interstitial H near the interface of amorphous HfO2 on amorphous SiO2 (0.4 Å into the amorphous SiO2 from interface 2, bonded to 1 O at charge +1, bonded to 1 Si at charge -1) was studied in r2SCAN meta-GGA (remark: one site in one model; shallow levels aren't counted; its depth differs with its charge), where its stable charge state at the VBM of amorphous HfO2 equals 1 e and its stable charge state at the CBM of amorphous HfO2 equals -1 e.

gaseous La(dmp)3 (dmp: 3-dimethylaminopropyl) was studied in PBE0-D3(BJ), where its permanent electric dipole moment equals 3.09 D, its HOMO level equals -4.58 eV, its theoretical HOMO-LUMO separation equals 4.22 eV, its zero-point vibrational energy equals 1303.1 kJ/mol, its S° at T = 298 K equals 720 J/(mol K) and its harmonic vibrational frequency of the most intense IR band equals 2971 1/cm.

the reactant complex of the gas-phase protolysis MoO2Br2 + N2H4 → MoO2(NH2NH)Br + HBr (singlet) was studied in PBE0-D3(BJ)//ωB97X-D3(BJ) (remark: not checked against measurements), where its enthalpy minus the summed enthalpies of the isolated reactants, all at 298 K equals -81.5 kJ/mol.

Within ωB97M-V/SMD//B3LYP-D4 with 12 explicit outer waters, the neutral complex [AuI(H2O)] in water (singlet state, linear geometry) is found to have a net IAO charge on the outer-sphere waters of 0.14 e.